formula; space group; system; functional; remark; result
HfGe3Si2N8; C2/m; As substituting for N (next to 1 Ge, 1 Hf and 2 Si), 1 in 16; HSE06 hybrid DFT; -; "calculated widest gap near the Fermi level 1.436 eV; calculated gap between filled and empty levels 1.436 eV"
TaPd; P4/nmm; -; MS1; -; density of states within about 0.4 eV of the Fermi level 0.552 states/eV per atom
Sr2Pt3AuGe4; P-4m2; neutral Pt vacancy (5-fold site), 30-atom cell; HSE06 hybrid DFT; -; density of states within about 0.4 eV of the Fermi level 0.355 states/eV per atom
Rb2FeI4; P2_1; neutral I vacancy defect (site 3 of 4), 28 atoms per supercell; HSE06 hybrid DFT; doubtful; calculated widest gap near the Fermi level 0.983 eV
SbAsN2O2; P1; -; DFT (PBEsol); -; calculated band gap 1.6 eV
Sc4Zn3Al; R-3m; (11-20)-oriented surface, t_film = 9.4 Å; HSE06 hybrid DFT; -; work function 3.9 eV
Ti2ZrMoTe8; P2/m; ultrathin sheet, thickness of 2 layers; PBEsol+DMFT; not the ground state; calculated band gap 0.0 eV
Ti2WCo3Ge3; Amm2; (010)-oriented surface, t_film = 10.5 Å; HSE06 hybrid DFT; -; magnetic moment 0.6 μB/atom
Fe5CoPt4; Pmmm; (110)-oriented surface, t_film = 8.6 Å; EAM (force field); -; surface energy 2.3 J/m2
NdRu2Ge2; I4/mmm; -; TASK; -; density of states within about 0.2 eV of the Fermi level 0.399 states/eV per atom
ZrFe4P2; P4_2/mnm; -; PBEsol+DMFT; -; "largest lasting moment of a d shell in the paramagnet 0.903 μB; largest instantaneous moment of a d shell 1.959 μB"
In3S4; P-1; neutral S vacancy defect (4-fold site), 35-site supercell, μ_In at the In-rich limit; r2SCAN+D3(BJ); -; formation energy 0.6 eV